Calculated properties

Calculations on a B_Ga-Li_i pair in α-gallium mononitride (charge +1, atom: B with 4 N at 1.58 to 1.78 Å and 1 Li at 2.11 Å, part of the defect) with PBEsol ΔSCF on r2SCAN geometries (remark: such values missed their lab check, which had only other elements) yield a core-level B 1s binding-energy shift (relative to B on Ga's site at charge 0) of 0.57 eV.
Calculations on t-Hf0.25Zr0.75O2:Ba (P42/nmc) with 3.12% Ba on the cation sublattice and 1.56% charge-compensating V_O on the O sublattice (cell and ions relaxed to zero stress, single Zr24Hf7BaO63 SQS cell) with r2SCAN+rVV10 (remark: not checked against measurements) yield a calculated band gap (counting any defect levels) of 4.44 eV.
Calculations on the reaction Ni(iPr-amd)2* → Ni(iPr-amd)* + iPr-amd* on Al/Ni-terminated NiAl(110) (iPr-amd: N,N'-diisopropylacetamidinate) with harmonic transition-state theory on r2SCAN+rVV10//rev-vdW-DF2 (remark: the same calculation in rev-vdW-DF2 missed its lab check on barriers) yield a log10 of the forward rate constant in s⁻¹ (200 °C) of 12.6, a log10 of the forward rate constant in s⁻¹ (300 °C) of 12.7, a log10 of the forward rate constant in s⁻¹ (400 °C) of 12.7 and a log10 of the backward rate constant in s⁻¹ (300 °C, per site at unit coverages) of -0.1.
Calculations on B on Mg's site next to Ti on Mg's site in MgO (Fm-3m) (charge -1, spin 1, about Cs symmetry, nucleus: Mg with 6 O at 1.96 to 2.14 Å, 6.64 Å from the atom with the most spin) with PBEsol on HSE06 geometries yield a quadrupole coupling eQVzz/h of ²⁵Mg of -8.65 MHz and a net spin on the atom (in its Voronoi cell) of 0.005 electrons.
Calculations on a free-standing (001) film of 6 cation layers cut from polar orthorhombic (Pca21) Hf0.5Zr0.5O2 (polar axis c, Hf and Zr in alternate planes, with 2 × (O added as a peroxide) on each face per 26 Å² cell, faces named by its polarization as cut) with r2SCAN+rVV10 (remark: not checked against measurements; the film left that phase as it relaxed, and what it became depends on the search) yield a change from the bulk in the spacing between cation layers 1 and 2 (counted from the polarization's positive face) of 4.4 %.
Calculations on a Ca_Ga-Si_Ga pair in monoclinic gallium sesquioxide (q = 0, 6-fold and 4-fold coordinated Ga sites, host Ga–O bond lengths 1.94–2.07 Å and 1.84–1.87 Å, respectively) with DFT-r2SCAN yield a Bader charge of O (one atom 0.9 Å from the defect's centre) of -1.51 e, a Bader charge of O (one atom 2.2 Å from the defect's centre) of -1.48 e, a Bader charge of O (one atom 2.4 Å from the defect's centre) of -1.32 e, a Bader charge of O (one atom 2.5 Å from the defect's centre) of -1.32 e, a Bader charge of Ga (one atom 2.7 Å from the defect's centre) of 1.92 e and a Bader charge of O (one atom 2.8 Å from the defect's centre) of -1.50 e.
With RPBE, we obtain for diffusion of silicon along the Σ3 (112)[1-10] symmetrical tilt grain boundary in face-centered cubic iridium (remark: the same calculation in r2SCAN missed its lab check) an activation energy including any defect formation (along [1-10]) of 2.10 eV and an activation energy including any defect formation (along [11-1]) of 2.57 eV.
Calculations on a C atom (in a molecule with no bond to the surface; bonded to 3 H and O; one of 3 alike) of intact adsorbed Si(nPr)(OMe)3 on α-cristobalite SiO2(101) surface with 4.9 single silanol groups per nm² (areal coverage of 0.61 per square nanometer) with HSE06 ΔSCF on r2SCAN+rVV10 geometries (remark: its lab check passed, but had no case like this) yield a core-level C 1s binding energy (from the vacuum level of the adsorbate-free surface, calibrated to one measured line) of 292.49 eV.